Crystal & Symmetry & Case & Theory & Remark & Result \\
\hline
monoclinic InAl$_3$As$_2$SbP & Pm & with the lattice vectors of InGa$_3$As$_2$SbP & PET-MAD-S 1.6 (machine-learned potential) & without LO-TO splitting & top zone-centre optical mode 374 cm^-1 \\
orthorhombic WPt$_3$ & Pmmm & - & DFT-r2SCAN & - & enthalpy of formation -0.2 eV per atom \\